monoclinic HfO2 (P21/c), W on Hf's site, net spin 2 μB at charge -2 and 1 μB at charge -3, in a metastable form at charge -2 by HSE06 hybrid DFT (remark: one charge is never the lowest (negative U); the same atoms are lower as another defect) → mass-weighted structural difference ΔQ = (Σ mi ΔR_i²)^½ between charge states -2 and -3 8.88 amu^½ Å, largest single-atom relaxation between charge states -2 and -3 1.20 Å
beta-Si3N4 (P63/m), N on Si's site, net spin 1 μB at charge +2 and 0 μB at charge +1 by DD-r2SCAN → mass-weighted structural difference ΔQ = (Σ mi ΔR_i²)^½ between charge states +2 and +1 4.30 amu^½ Å, largest single-atom relaxation between charge states +2 and +1 0.73 Å